DFT results

r²SCAN predicts that the (11-22) surface plane of C14 W$_2$Ni$_3$Si has an adsorption energy of whole H2S in r2SCAN of -1.26 eV.